{"formula": "Cu2Sr2OSeF2", "sg": "P4mm, No. 99", "xc": "HSE", "calculated bandgap [eV]": 1.69}
{"formula": "zircon-type CrLuO4 (110)", "case": "slab thickness = 9.9 Å", "xc": "GGA-PBEsol", "γ_surf [J/m^2]": 0.79}
{"formula": "Ni2SnO4", "sg": "Fd-3m", "xc": "MACE-MPA-0 (machine-learned potential)", "ν (Hill average)": 0.359, "longitudinal wave velocity of the polycrystalline aggregate [km s⁻¹]": 6.254, "transverse sound velocity vt of the polycrystalline aggregate [km s⁻¹]": 2.934, "Debye temperature from elastic wave velocities [K]": 436.9}
{"formula": "BaSrAg4Sn2S4Se4", "sg": "P2", "xc": "HSE", "average distance from Ba to its 8 nearest neighbors [angstrom]": 3.415, "average distance from Sr to its 8 nearest neighbors [angstrom]": 3.323}